According to G₀W₀@HSE06, tetragonal Mg3SrSiN4 (I4_1/a) (r2SCAN-optimized structure) has a theoretical E_gap of 4.60 eV. As measured, Mg3SrSiN4 (I41/a) has a band gap of 3.9 eV.